First-principles data

## Sb2STe2 (R-3m), Cd substituting for Sb, 1 in 14
r2SCAN+D3(BJ) results
substitutional energy: -0.29 eV

## LaCuO3 (No. 57), (010) surface plane, thickness t = 12.6 Å
HISS results
IP: 6.23 eV

## Fe (No. 166), (0001) surface plane, thickness t = 19.3 Å
HSE results
workfunction: 4.70 eV
experiment: Fe (β, bcc, Im-3m): work function = 4.48 eV (below about 910 C transition, thermionic)

## Cs2RbI3Br6 (No. 12)
GGA-PBEsol results
remark: doubtful
orientationally averaged effective hole mass (harmonic average): 1.245 m₀

## Rh2O3(II)-type In2O3, (010) surface plane, thickness t = 11.1 Å
GGA-PBEsol results
E_surf: 1.43 J m⁻²

## W8Mo (I4/mmm), neutral N interstitial, 27-atom cell, W-rich
r²SCAN results
remark: doubtful
E_form: 1.43 eV

## LaPdHg (No. 189)
GGA-PBEsol results
V/N: 22.9 Å³/atom

## MgIrGe (P-62m), (10-10) surface, 5.7 Å film
GGA-PBEsol results
workfunction: 4.16 eV